Calculated properties

vapor-phase conversion of Co(CO)$_2$(NO) into Co(C$_2$H$_5$)I(CO)$_2$(NO) via CH$_3$CH$_2$I oxidative addition by transition-state theory with Eckart tunneling on ωB97M-V//ωB97X-D3(BJ) (remark: this method missed its lab check on rates; spin-contaminated; may be far slower at low pressure; backside and radical paths weren't searched) → log10 of the rate constant in cm³ molecule⁻¹ s⁻¹ (100 °C, high-pressure limit) -25.5, log10 of the rate constant in cm³ molecule⁻¹ s⁻¹ (200 °C, high-pressure limit) -23.3, log10 of the rate constant in cm³ molecule⁻¹ s⁻¹ (300 °C, high-pressure limit) -21.9, log10 of the rate constant in cm³ molecule⁻¹ s⁻¹ (400 °C, high-pressure limit) -20.8
wurtzite GaN (No. 186), Zr on the Ga site (Zr$_{\mathrm{Ga}}$), charge state +1 by r2SCAN → distance from Zr to N (the 3 nearest N) 2.05 Å, stretching force constant between Zr and N (the 3 nearest N) 13.7 eV/Å², distance from Zr to N (the 4th nearest N) 2.06 Å, stretching force constant between Zr and N (the 4th nearest N) 12.5 eV/Å²
β-Si$_3$N$_4$, C interstitial defect (C$_{\mathrm{i}}$), charge 0, spin 1, about Cs symmetry, nucleus: N with 3 Si at 1.72 to 1.74 Å, 4.03 Å from the atom with the most spin, mean of 2 alike by HSE06 → net p spin on the atom (in its PAW sphere) 0.009 electrons
isolated neutral Si–Cl atom pair, lowest electronic state found, relative to the separated-atom limit by scalar-relativistic Hartree-Fock (remark: not checked against measurements) → interaction energy (0.125 Å apart) 11913.1 eV, interaction energy (0.15 Å apart) 8708.3 eV, interaction energy (0.2 Å apart) 5042.8 eV, interaction energy (0.25 Å apart) 3171.7 eV, interaction energy (0.3 Å apart) 2147.2 eV, interaction energy (0.35 Å apart) 1552.2 eV
bare Ru(0001), tricarbonyl(trimethylenemethane)ruthenium adsorbed on a full inhibitor layer of acetylacetone (enol) (bound by Hacac → C5H7O2* + ½ H2; 2.5 per nm²), 1.57 nm² cell by optB88-vdW//r2SCAN+rVV10 (remark: not checked against measurements) → molecular adsorption energy (negative if bound) -0.69 eV
rock-salt TiN (Fm-3m), (001) top surface, current along [110], single crystal with fully diffuse surfaces by r2SCAN + a Boltzmann size-effect model (remark: not checked against measurements; its bulk resistivity comes from a calculation that missed its lab check) → square-wire resistivity at 295 K (5 nm wide) 28.3 μΩ cm, square-wire resistivity at 295 K (10 nm wide) 21.9 μΩ cm, square-wire resistivity at 295 K (20 nm wide) 19.0 μΩ cm
surface of dried amorphous SiO$_2$, with exposed Si atoms under strain and 1.4 free OH per square nanometre, Si atom (in C3H9Si; bonded to 3 C, and to O of the surface) of reacted SiHMe3 (split into C3H9Si (on O) and H (on Si)), adsorbed at an areal density of 0.69/nm² by r2SCAN ΔSCF on r2SCAN+rVV10 geometries (remark: not checked against measurements; one small patch, and a learned potential made the glass; the surface is metastable, as it has a lower form; other products may be lower) → core-level Si 2p3/2 binding-energy shift (relative to Si bonded to H and 3 C in gaseous SiHMe3) 0.59 eV, initial-state part of the Si 2p3/2 shift (relative to Si bonded to H and 3 C in gaseous SiHMe3) 1.22 eV, final-state (screening) part of the Si 2p3/2 shift (relative to Si bonded to H and 3 C in gaseous SiHMe3) -0.63 eV
tetragonal (P42/nmc) HfO2 with Gd on 6.25% of the cation sites and compensating vacancies on 1.56% of the O sites, clamped to the polar phase's (001) plane at +2% biaxial strain, in its own lowest orientation, one quasi-random Hf30Gd2O63 cell by HSE06 on r2SCAN+rVV10 geometries (remark: not checked against measurements; the tetragonal cell is distorted, and is tetragonal only on average; 4f levels left out) → calculated band gap (counting any defect levels) 6.0 eV
amorphous phase of In-Ga-Zn-O with 1:1:2 cation stoichiometry, Zn atom (bonded to 4 O at 1.92 to 1.97 Å), defect-free, melt-quenched sample 5 by LAK on r2SCAN geometries (remark: such values missed their lab check; a learned potential made the glass) → quadrupole coupling C_Q of ⁶⁷Zn 24.7 MHz
an As dangling bond (backed by one Al, one Ga and one In) with added F near the interface of Al2O3 on As-terminated In0.5Ga0.5As(001), 1.1 Å into the In0.5Ga0.5As from interface 1, the upper As-terminated (001) face of In0.5Ga0.5As against Al2O3 by HSE06 (remark: one site in one model; the passivant doesn't stay bonded at the defect; the defect moves or rebonds away from this site; this method missed its lab check) → isotropic As-75 hyperfine coupling of the atom with the most spin (charge state -1) 542.0 MHz
rutile TiO$_2$ with 1 Ti replaced by Sn in a supercell of 8 formula units, (101)-oriented film, in-plane lattice fixed to that of MoO$_2$, space group P1, axes as in undistorted rutile by r2SCAN+rVV10 (remark: not checked against measurements; for one orientation of the dopants; undoped rutile TiO2 comes out much too soft; includes local shifts around the defects) → mean polar displacement of Ti along a 0.024 Å, mean polar displacement of Ti along b 0.029 Å, mean polar displacement of Ti along c 0.005 Å
isolated neutral Rh–Tl atom pair, lowest-energy electronic state found by scalar-relativistic r2SCAN → highest occupied orbital energy (0.4 Å apart) -4.30 eV, highest occupied orbital energy (0.45 Å apart) -4.58 eV, highest occupied orbital energy (0.5 Å apart) -4.82 eV, highest occupied orbital energy (0.6 Å apart) -4.99 eV, highest occupied orbital energy (0.7 Å apart) -5.29 eV, highest occupied orbital energy (0.8 Å apart) -5.46 eV
ligand-exchange equilibrium [SbF$_4$(OH)$_2$]⁻ + HF ⇌ [SbF$_5$(OH)]⁻ + H$_2$O in water by DLPNO-CCSD(T)/CBS//B3LYP-D4 plus ωB97M-V/SMD solvation with no outer waters (remark: not checked against measurements, and ωB97M-V/SMD's mean absolute error on binding constants is 8.1 log units) → log10 of the equilibrium constant at 25 °C 4.5
a shorted capacitor of polar (Pca21) Hf0.5Zr0.5O2 (111) between Ru(0001) electrodes, 6 cation planes thick, ordered alloy, hcp Ru strained to fit the film, abrupt single-domain model, polarization counted from cubic fluorite, with Ta in place of all the outermost cations and 1/2 O added for each outermost cation at its top interface by RPBE on r2SCAN+rVV10 geometries (remark: not checked against measurements) → difference between the polarities in the two interfaces' mean electron barrier (polarized up minus down) -0.12 eV, energy difference between the polarities (polarized up minus down) -0.47 J/m²
bare NiSi(010), in the setting Pnma, whose b is the shortest axis, Cl atom (in C2H6ClSi; bonded to Si, and to Ni of the surface) of reacted SiMe2Cl2 (split into C2H6ClSi (on Ni and Si) and Cl (on Si)), coverage 0.89 per nm² by RPBE ΔSCF on r2SCAN+rVV10 geometries (remark: not checked against measurements; the thin slab distorts; the surface is metastable, as it has a lower form; other products may be lower) → core-level Cl 2p3/2 binding-energy shift (relative to Cl bonded to Si in gaseous SiMe2Cl2, after adding the adsorbate-free surface's work function) -1.80 eV
dissociative ionization of gaseous ZrF(OH) into Zr(OH) + F⁺ + 2 e⁻ by electron impact by PBE0-D3(BJ)//ωB97X-D3(BJ) (remark: not checked against measurements; a ground state's spin is unsure) → thermochemical threshold energy at 0 K 24.17 eV
Ru2Al3 (I4/mmm), r2SCAN structure by HSE06 + Boltzmann transport with a constant mean free path (remark: the same calculation in r2SCAN missed its lab check; so anisotropic that a polycrystal's value can lie far from the mean) → apparent carrier density from the size of the mean Hall coefficient at 295 K 1.97 ×10²² cm⁻³, Hall mobility at 295 K per nm of mean free path 1.84 cm²/(V s)
the gas-phase dissociative electron attachment e⁻ + NbO2Br → NbOBr⁻ + O by ωB97M-V//ωB97X-D3(BJ) (remark: not checked against measurements) → thermochemical threshold energy at 0 K 4.89 eV
α-Ga$_2$O$_3$, oxygen monovacancy (V_O), direction-averaged, q = +2, n$_{def}$ = 1e20 cm⁻³, carrier-phonon scattering not included by r2SCAN + T-matrix and Boltzmann transport (remark: this method missed its lab check on dopants that give free carriers; the defect's scattering is probably a little low; the change in the bonds probably reaches beyond the atoms calculated; a lower structure may have been missed; this charge state may not be the stable one) → lattice thermal conductivity at 200 K 21.8 W/(m K), lattice thermal conductivity at 400 K 10.5 W/(m K), lattice thermal conductivity at 600 K 7.05 W/(m K)
a-InZnO (In:Zn = 2:1), O atom (bonded to 4 In; 3.19 Å from the defect) at an O vacancy holding one H (charge -1; as H on metal; the missing O was bonded to 3 In; nearest metals In at 1.5 Å, In at 2.1 Å, In at 2.4 Å, Zn at 2.4 Å and In at 3.6 Å) by r2SCAN (remark: such values missed their lab check; a learned potential made the glass; it may ionize in a larger cell; metals trap two of the electrons, and in HSE06 such forms are almost never as stable as charge +1; includes a lasting rearrangement of the glass) → quadrupole coupling C_Q of ¹⁷O -1.70 MHz, field-gradient asymmetry η 0.55
the aqueous cleavage of the Si-N bond of Si(NH2)3-NH2 (a cluster model of silicon nitride) by water, 3 further explicit waters, in pure water, associative path by DLPNO-CCSD(T)/CBS//B3LYP-D4 plus ωB97M-V/SMD solvation (remark: this method missed its lab check; the change with temperature is unreliable; ωB97M-V's Si-N barriers are far below those from measured etch rates) → log10 of the Eyring rate per bond in s⁻¹ (80 °C, in pure water) -0.8, log10 of the Eyring rate per bond in s⁻¹ (160 °C, in pure water) 0.3
clean Si(001)-2×1, with its top layer of Ge, reaction Si (adatom) + Ge (top layer) → Si (top layer) + Ge (adatom) (an adatom's exchange into the top layer), 2.36 nm² cell by RPBE//r2SCAN+rVV10 (remark: not checked against measurements) → reaction energy -0.16 eV, reaction energy (to the product, at the best site found) -0.32 eV
amorphous phase of In-Ga-Zn-O with 4:2:3 cation stoichiometry, O atom (bonded to 1 Ga and 2 Zn; to 1 In, 1 Ga and 1 Zn without the defect; 2.73 Å from the defect) at an O vacancy (charge +2; the missing O was bonded to 2 In, 1 Ga and 1 Zn; nearest metals Zn at 2.0 Å, In at 2.2 Å, Ga at 2.3 Å, In at 2.6 Å and Zn at 3.1 Å) by LAK on r2SCAN geometries (remark: such values missed their lab check; a learned potential made the glass) → quadrupole coupling C_Q of ¹⁷O 4.33 MHz
the reaction Mo(NH2)Cl2* → Mo(NH)Cl2* + H* on Mo/N-terminated β-Mo2N(001) by harmonic transition-state theory on optB88-vdW//rev-vdW-DF2 (remark: the same calculation in rev-vdW-DF2 missed its lab check on barriers) → log10 of the forward rate constant in s⁻¹ (200 °C) -1.8, log10 of the forward rate constant in s⁻¹ (300 °C) 0.9, log10 of the forward rate constant in s⁻¹ (400 °C) 2.8, log10 of the backward rate constant in s⁻¹ (300 °C, per site at unit coverages) -0.2
α-Al2O3 (R-3c), Fe on Al's site, charge +2, spin 3/2, about C3 symmetry, nucleus: Al with 6 O at 1.85 to 1.95 Å, 3.3 Å from the atom with the most spin, mean of 3 alike by r2SCAN on HSE06 geometries → quadrupole coupling eQVzz/h of ²⁷Al 3.47 MHz, net spin on the atom (in its Voronoi cell) 0.003 electrons
initially bare monoclinic HfO$_2$ (-111) surface after exchanging 6.9 O nm⁻² for 2 F apiece, reaction O(surface) + 2 HF(g) → 2 F(surface) + H2O(g), 1.31 nm^2 surface supercell by RPBE//r2SCAN+rVV10 (remark: not checked against measurements) → mean reaction energy (from zero up to this coverage) -1.34 eV, mean reaction energy (from 5.3 per nm² up to this coverage) -1.10 eV
MoO$_2$* on the Si-terminated hexagonal MoSi$_2$(10-11) surface by rev-vdW-DF2 → shortest bond from adsorbate Mo to surface Mo 2.37 Å, shortest bond from adsorbate Mo to surface Si 2.50 Å, shortest bond from adsorbate O to surface Si 1.66 Å, shortest bond from adsorbate O to surface Mo 2.18 Å, longest Mo-O bond length within the adsorbate 2.08 Å
gas-phase dissociative electron attachment e⁻ + ZnMe(SH) → ZnMe⁻ + SH by CCSD(T)//ωB97X-D3(BJ) (remark: not checked against measurements) → thermochemical threshold energy at 0 K 2.92 eV
amorphous phase of In-Ga-Zn-O with 3:1:2 cation stoichiometry, Ga atom (bonded to 4 O; 3.79 Å from the defect) at interstitial H (charge -1; as H on metal; nearest metals Zn at 1.7 Å, Zn at 1.7 Å, In at 3.0 Å, In at 3.2 Å and Ga at 3.3 Å) by r2SCAN (remark: such values missed their lab check; a learned potential made the glass; the structure isn't a minimum in HSE06; usually not the lowest form at this charge; includes a lasting rearrangement of the glass) → quadrupole coupling C_Q of ⁷¹Ga -13.1 MHz, field-gradient asymmetry η 0.30
cubic Si (No. 227), tensile loading in the [211] direction, uniaxial stress state by RPBE → true tensile stress (at 1% tensile strain) 1.55 GPa, true tensile stress (at 2.5% tensile strain) 3.81 GPa, true tensile stress (at 5% tensile strain) 7.39 GPa, true tensile stress (at 7.5% tensile strain) 10.6 GPa, true tensile stress (at 10% tensile strain) 13.5 GPa, true tensile stress (at 12.5% tensile strain) 15.9 GPa
cyclic CCCHCHCH adsorbed on Al-terminated RuAl(100) by rev-vdW-DF2 → net Bader charge on the adsorbate -2.22 e, work function change on adsorption (one adsorbate per 1.07 nm²) 0.27 eV, highest harmonic wavenumber of the adsorbate 3098 cm-1
polar o-ZrO$_2$ with 6.25% of the cations replaced by Tb and 1.56% of the O sites left vacant as compensation, unstressed, disorder represented by a single Zr$_{30}$Tb$_2$O$_{63}$ quasirandom cell by LDA (remark: not checked against measurements) → mean optical permittivity 5.41